Simulation summary

crystal	space group	case	theory	remark	net spin moment [Bohr magnetons per atom]
Co₆NbTi	P4/mmm, no. 123	-	PBE	-	0.54
ordered MnSi₀.₅Ge₀.₅	P2₁, no. 4	(100) face, t_film = 13.8 Å	r²SCAN	-	1.16
CsCl-type RhFe	-	(110) face, t_film = 12.8 Å	optB88-vdW	-	2.12
Ni₂PtFe	P6̄m2, no. 187	-	PBE	-	1.06
RuSnBa₂O₆	P4/mmm, no. 123	-	r²SCAN	-	0.20
Ta2MoCo	Fm-3m	(110) surface, 8.8 Å film	PBEsol	-	0.10
trirutile Ta₂FeO₆	-	(100) face, t_film = 4.8 Å	AM05	-	0.44
ordered CrAs₀.₅Sb₀.₅	P6̄m2, no. 187	(112̄0) face, t_film = 3.8 Å	BLYP	-	1.48
CoCl₂	P3̄m1, no. 164	sheet, 3-layer	revPBE	-	1.00
Cr₂LiNaF₈	Immm, no. 71	-	r²SCAN	-	0.50
Cr	-	(001) film, ca. 10 Å thick, outermost chromium exchanged for nickel	PBE	doubtful	0.00
CoTa2O6	C2/m	-	PW91+U	-	0.33